Calculated properties

RbAg2ThCl8 (space group P-1); HSE06 hybrid DFT; computed band gap 0.4 eV
CaCo2Ga5 (space group Immm); r2SCAN meta-GGA; wavelength (dip in reflectance) 410 nm; reflectance (dip in reflectance) 42 %
Cu6ZnO8 (space group Fm-3m); r2SCAN meta-GGA; colour CIELAB (L*) 60; colour CIELAB (a*) -2; colour CIELAB (b*) -5; colour CIELAB (C*) 6
FeNiRhZn (space group F-43m); r2SCAN meta-GGA; wavelength (dip in reflectance) 690 nm; reflectance (dip in reflectance) 52 %
K3CeBi3S8 (space group R-3m); r²SCAN+rVV10 shifted to the HSE06 gap; refractive index at 589 nm (across c) 2.81; refractive index at 589 nm (along c) 2.44
CdS (space group I4/m); r²SCAN + spin-orbit coupling; valence spin splitting 0.00 meV; valence spin splitting coefficient α 0.00 eV Å; conduction spin splitting 0.00 meV; conduction spin splitting coefficient α 0.00 eV Å
Ti4Ir2O (space group Fd-3m); r2SCAN meta-GGA; mean Bader basin volume (Ti) 9.7 Å³; mean Bader basin volume (Ir) 24.3 Å³; mean Bader basin volume (O) 10.3 Å³
Li3YSc2Te6 (space group C2/m); r²SCAN+rVV10; energy of formation -1.4 eV per atom
Ni8B2As (space group C2/m); r2SCAN meta-GGA; colour CIELAB (L*) 81; colour CIELAB (a*) 1; colour CIELAB (b*) 5; colour CIELAB (C*) 5
Cs2Ag2TiS4 (space group P42/mcm); r²SCAN+rVV10; bulk over shear modulus 1.89; longitudinal sound speed 3.41 km/s; transverse sound speed 1.90 km/s; mean sound speed 2.12 km/s; Debye temperature 209 K; minimum lattice thermal conductivity 0.44 W/(m K)
MgCu2-type CeAl2; r2SCAN meta-GGA; mean Bader charge (Ce) 1.04 e; mean Bader charge (Al) -0.52 e
LaNiZn (space group P-62m); r2SCAN meta-GGA; states at the Fermi level 0.70 per eV per atom